Calculated properties

Crystal  Symmetry  System  Theory  Result  observed
rutile titanium dioxide  #136  +1% [100] uniaxial strain  GW (G0W0@PBEsol)  calculated direct band gap 3.362 eV  unstrained TiO2 (rutile, P42/mnm): smallest direct gap 3.2 eV
LiAgF2  #123  -  SevenNet-0 (machine-learned potential)  elastic stiffness constant C44 14.38 GPa; polycrystalline Poisson's ratio ν (Hill average) 0.411; aggregate compressional wave velocity V_P 3.818 km s⁻¹; polycrystalline transverse sound velocity 1.484 km s⁻¹; Debye temperature (elastic) 209.2 K  -